r2SCAN with HSE06 band edges predicts that the oxygen self-interstitial in Cd$_3$SiO$_5$ (space group P4/nmm) has a transition level ε(+1/0) measured from the VBM of 1.19 eV and a transition level ε(+1/0) measured down from the CBM of 1.32 eV.
r2SCAN+rVV10 gives a random alloy of Hg$_x$Zn$_{1-x}$Se (x = 0.743) (space group F$\bar{4}$3m) a ΔE$_{mix}$ of 9.5 meV/atom, an enthalpic interaction parameter of 0.099 eV per shared site, a density of 7.51 g/cm^3 and a relative volume of mixing ΔV$_{mix}$/V$_{Vegard}$ of -0.5 %.